Computed values

PET-OMAD-S (machine-learned potential) gives Au2ZnGeS4 [Pmn21] a bulk modulus K of 40 GPa.
r2SCAN predicts that BaTaO3 [Pm-3m] has a bulk modulus K of 196 GPa.